Computed values

At the GGA-PBEsol level, a (110)-oriented slab of NiV (approx. thickness: 9 Å, orientation: {100} (parent cubic basis), substitution: Pt for outermost Ni) shows an average nearest-neighbor distance of 2.517 Å, a geometric thickness (center to center of the outermost atoms) of 7.289 Å and a nearest-neighbour separation between a substitutional atom and the host film of 2.550 Å. According to BLYP, NbLaCaBaO$_6$ [Cm, no. 8] (remark: doubtful: it includes the strain energy of another functional's geometry) has a ΔE$_{mix}$ vs. C2/m Ba$_2$LaNbO$_6$ and C2/m Ca$_2$LaNbO$_6$ of 17.93 meV/atom.